Pca21-phase HfO2 with lanthanum on 6.25% of its cation sites, 1.56% of its O sites vacant to compensate and a further 1.56% vacant without compensation, unstressed, one Hf30La2O62 special quasi-random structure, single-domain, long axis labelled 1, positive 3 along the polarization relative to the fluorite parent phase / r2SCAN+rVV10 (remark: not checked against measurements) / elastic constant C11: 369 GPa / elastic constant C22: 373 GPa / elastic constant C33: 370 GPa / elastic constant C23: 124 GPa / elastic constant C13: 111 GPa / elastic constant C12: 143 GPa